Computed values

According to HSE06, rhombohedral Al2N8Sc3Y3 (R3m, No. 160) (uniaxial strain ∥ [1-100]: -1.5%) has a theoretical VBM–CBM gap of 1.04 eV.
According to DD-PBE0, tetragonal Ge2O6Sn3Zn (P4mm, No. 99) (1 GPa) has a theoretical VBM–CBM gap of 1.27 eV.
According to HSE06+D3, β-KrF2 (P42/mnm) (at 2 GPa) has a theoretical VBM–CBM gap of 5.00 eV.
At the BEEF-vdW level, Ba2WCuO6 (I4/mmm) (+2% biaxial strain in the (001) plane, other dimensions held) shows a theoretical VBM–CBM gap of 0.00 eV.